First-principles data

When interstitial Al in CaAl2Te4 (P4/nbm) is calculated with r2SCAN+rVV10 with HSE06 band edges (remark: further charges may be stable), the PL band width W(300 K) for electron capture by the +2 state is 0.37 eV.
When N<sub>O</sub> in lithium metahafnate (C2/c) (4c position, (x, y, z) = (0.25, 0.25, 0)) is calculated with r2SCAN with HSE06 band edges (remark: further charges may be stable), the PL band width W(300 K) for electron capture by the 0 state is 0.73 eV.
When H<sub>i</sub> in CuPSe<sub>5</sub>Ti (P-1) is calculated with r2SCAN+rVV10 with HSE06 band edges, the emission linewidth at 300 K for hole capture by the 0 charge state is 0.23 eV.
We ran DFT-HSE06 on Ni<sub>In</sub> in Al<sub>7</sub>InN<sub>8</sub> (Cm) and found that its PL band width W(300 K) for electron capture by the 0 state is 0.57 eV.
We ran r2SCAN with HSE06 band edges on N on O's site in YBiO4 (P2/c) (site 4g at 0.25 0.45 0.98) (remark: further charges may be stable) and found that its emission linewidth at 300 K for hole capture by the -1 charge state is 0.40 eV.
When V on Mg's site in Mg3ZnTe4 (P-43m) is calculated with r2SCAN+rVV10 with HSE06 band edges, the PL band width W(300 K) for electron capture by the +1 state is 0.30 eV.
When O vacancy in Sr5CaAl2O8F2 (Fmm2) (site 8c at 0 0.15 0.48) is calculated with r2SCAN with HSE06 band edges (remark: further charges may be stable), the emission linewidth at 300 K for hole capture by the +1 charge state is 0.86 eV.
When La<sub>Sr</sub> in Rb<sub>2</sub>S<sub>4</sub>SrTh (P2/m) is calculated with r2SCAN+rVV10 with HSE06 band edges (remark: further charges may be stable), the emission linewidth at 300 K for hole capture by the 0 charge state is 0.35 eV.
We ran r2SCAN with HSE06 band edges on Br vacancy in Li2MgBr4 (Cmmm) (site 4g at 0.26 0 0) and found that its emission linewidth at 300 K for hole capture by the 0 charge state is 0.69 eV.
When V<sub>Be</sub> in BeO<sub>3</sub>Zn<sub>2</sub> (Imm2) is calculated with r2SCAN with HSE06 band edges (remark: further charges may be stable), the PL band width W(300 K) for electron capture by the -1 state is 0.51 eV.
We ran r2SCAN with HSE06 band edges on Pm<sub>Ga</sub> in AlF<sub>6</sub>Ga (R-3) and found that its PL band width W(300 K) for electron capture by the +1 state is 1.01 eV.
When Cl<sub>O</sub> in bixbyite yttrium(III) oxide is calculated with DFT-HSE06 (remark: further charges may be stable), the emission linewidth at 300 K for hole capture by the 0 charge state is 0.67 eV.
We ran r2SCAN with HSE06 band edges on Mo<sub>As</sub> in As<sub>2</sub>BaO<sub>8</sub>Zn<sub>2</sub> (P2<sub>1</sub>/c) (Wyckoff 4e, x = 0.45, y = 0.7, z = 0.07) and found that its emission linewidth at 300 K for hole capture by the 0 charge state is 0.73 eV.
When interstitial O in BaCl2·H2O (Pnma) is calculated with r2SCAN with HSE06 band edges, the PL band width W(300 K) for electron capture by the +1 state is 0.69 eV.
When Li<sub>Sr</sub> in monoclinic distrontium silicate (Wyckoff 4e, x = 0.31, y = 0.16, z = 0.08) is calculated with DD-RSH-CAM (remark: further charges may be stable), the PL band width W(300 K) for electron capture by the 0 state is 0.86 eV.
We ran r2SCAN with HSE06 band edges on V<sub>O</sub> in O<sub>9</sub>Ta<sub>3</sub>Y (P2<sub>1</sub>/m) (Wyckoff 2e, x = 0.1, y = 0.25, z = 0.98) (remark: further charges may be stable; By its imaginary polar vibration the perfect crystal would distort at 0 K, and these numbers are for the undistorted form) and found that its emission linewidth at 300 K for hole capture by the +1 charge state is 0.60 eV.
When P on Si's site in Cu2ZnSiSe2S2 (C2) is calculated with r2SCAN with HSE06 band edges, the emission linewidth at 300 K for hole capture by the 0 charge state is 0.34 eV.
We ran r2SCAN+rVV10 with HSE06 band edges on S<sub>Sn</sub> in GeS<sub>3</sub>Sn (P2<sub>1</sub>/c) (remark: further charges may be stable) and found that its PL band width W(300 K) for electron capture by the +1 state is 0.38 eV.
We ran r2SCAN with HSE06 band edges on H<sub>i</sub> in scandium orthovanadate (Cmcm) and found that its emission linewidth at 300 K for hole capture by the 0 charge state is 0.80 eV.
When Be<sub>i</sub> in alpha-beryllia is calculated with DD-RSH-CAM (remark: further charges may be stable), the emission linewidth at 300 K for hole capture by the +1 charge state is 1.20 eV.
We ran r2SCAN with HSE06 band edges on molybdenum-site vanadium in tetragonal barium molybdate(VI) and found that its PL band width W(300 K) for electron capture by the 0 state is 0.63 eV.
When Sb<sub>Ge</sub> in delta-germanium(IV) sulfide (I4<sub>1</sub>/acd) is calculated with r2SCAN+rVV10 with HSE06 band edges, the emission linewidth at 300 K for hole capture by the 0 charge state is 0.49 eV.
We ran r2SCAN with HSE06 band edges on N<sub>S</sub> in Ho<sub>3</sub>S<sub>6</sub>Tb (P2<sub>1</sub>/m) (Wyckoff 2e, x = 0.4, y = 0.25, z = 0.56) (remark: further charges may be stable) and found that its PL band width W(300 K) for electron capture by the 0 state is 0.46 eV.
We ran r2SCAN with HSE06 band edges on Ga on Ag's site in Ag2GaAlS4 (I-4) (site 2a at 0 0 0) (remark: further charges may be stable) and found that its emission linewidth at 300 K for hole capture by the +1 charge state is 0.47 eV.